{"compound": "Ru3Pd3Al5In", "space_group": "Cmm2", "method": "PET-OMAD-S (machine-learned potential)", "remark": "without LO-TO splitting", "highest zone-center phonon frequency [cm⁻¹]": 364}
{"compound": "Sc2MnAuC", "space_group": "P4/mmm", "method": "DFT (LDA)", "remark": "not the ground state; doubtful; without LO-TO splitting", "highest zone-center phonon frequency [cm⁻¹]": 801}
{"compound": "ordered PbS0.625Se0.375", "space_group": "C2/m", "system": "C2/m order with 46% unlike pairs", "method": "PET-OMat-S (machine-learned potential)", "remark": "without LO-TO splitting", "highest zone-center phonon frequency [cm⁻¹]": 206}
{"compound": "C2Cl4N3Bi", "space_group": "Cmcm", "method": "rVV10", "remark": "without LO-TO splitting", "highest zone-center phonon frequency [cm⁻¹]": 1463}
{"compound": "CrCo5Cu2", "space_group": "I4/mmm", "method": "DFT-PBEsol", "remark": "doubtful; without LO-TO splitting", "highest zone-center phonon frequency [cm⁻¹]": 268}
{"compound": "Ti4Te3SeH4I4", "space_group": "R3m", "method": "rVV10", "remark": "without LO-TO splitting", "highest zone-center phonon frequency [cm⁻¹]": 889}
{"compound": "C15H10O2", "space_group": "P-1", "system": "at 1 GPa", "method": "rVV10", "remark": "without LO-TO splitting", "highest zone-center phonon frequency [cm⁻¹]": 3155}
{"compound": "Cr3W6Ta2", "space_group": "C2/m", "method": "PET-OMat-S (machine-learned potential)", "remark": "without LO-TO splitting", "highest zone-center phonon frequency [cm⁻¹]": 246}
{"compound": "SrMgO2", "space_group": "Cmcm", "method": "MACE-MPA-0 (machine-learned potential)", "remark": "without LO-TO splitting", "highest zone-center phonon frequency [cm⁻¹]": 636}
{"compound": "K2GeBr3Cl2I", "space_group": "Cm", "method": "PET-OMat-S (machine-learned potential)", "remark": "without LO-TO splitting", "highest zone-center phonon frequency [cm⁻¹]": 267}
{"compound": "ordered Hf0.5Zr0.5B", "space_group": "P4/mmm", "system": "on the lattice of HfZrC2", "method": "DFT-r2SCAN", "remark": "without LO-TO splitting", "highest zone-center phonon frequency [cm⁻¹]": 640}
{"compound": "MgZrPdIn", "space_group": "F-43m", "method": "DFT-PBEsol", "remark": "without LO-TO splitting", "highest zone-center phonon frequency [cm⁻¹]": 240}